[PBEsol] (11-20) YRh2PdGa4 surface [No. 166], t_film = 10.5 Å: electronic DOS in a window of about ±0.2 eV centered on the Fermi energy = 0.533 states/eV per atom
[TM] (110) PdAgZn2 surface [No. 225], t_film = 8.7 Å (remark: doubtful): electronic DOS in a window of about ±0.2 eV centered on the Fermi energy = 0.356 states/eV per atom
[PBEsol] TiAu, (100) film, ca. 14 Å thick: electronic DOS in a window of about ±0.2 eV centered on the Fermi energy = 1.183 states/eV per atom, spin polarisation of the electronic states near the Fermi level = 1.32 %, maximum local spin moment = 0.752 Bohr magnetons
[rev-vdW-DF2] Hf2Ta2S3Se5 [No. 6], sheet, 1 ML: electronic DOS in a window of about ±0.2 eV centered on the Fermi energy = 0.433 states/eV per atom
[r2SCAN+SOC] (100) Au2SnBi surface [No. 59], t_film = 8.8 Å (remark: doubtful): electronic DOS in a window of about ±0.2 eV centered on the Fermi energy = 0.473 states/eV per atom
[r2SCAN] Y2NiZn [P4/mmm], (110) surface, 9.7 Å film: electronic DOS in a window of about ±0.2 eV centered on the Fermi energy = 0.764 states/eV per atom
[GAM] (110) Cu2Al5 surface [No. 139], t_film = 9.9 Å: electronic DOS in a window of about ±0.2 eV centered on the Fermi energy = 0.392 states/eV per atom
[BEEF-vdW] (001) Y6CoCu5 surface [No. 71], t_film = 21.6 Å: electronic DOS in a window of about ±0.2 eV centered on the Fermi energy = 0.819 states/eV per atom
[r2SCAN] CoCuSn4, (11-20) film, parent-cubic {110} orientation, with a thickness of about 9 Å (remark: doubtful): electronic DOS in a window of about ±0.2 eV centered on the Fermi energy = 0.364 states/eV per atom
[PBEsol] Cu2HgSiSe2Te2 [No. 42]: electronic DOS in a window of about ±0.2 eV centered on the Fermi energy = 0.059 states/eV per atom, Voigt–Reuss–Hill shear modulus = 22.98 GPa, Young's modulus (Voigt–Reuss–Hill average) = 61.27 GPa, isotropic Poisson ratio (VRH) = 0.333, polycrystalline longitudinal elastic wave velocity v_l = 3.765 km s⁻¹, transverse sound velocity v_t of the polycrystalline aggregate = 1.884 km s⁻¹
[r2SCAN] (010) LaYPt2 surface [No. 38], t_film = 3.8 Å: electronic DOS in a window of about ±0.2 eV centered on the Fermi energy = 0.642 states/eV per atom
[PBEsol] (101) NbPd surface [No. 123], t_film = 13.8 Å: electronic DOS in a window of about ±0.2 eV centered on the Fermi energy = 0.915 states/eV per atom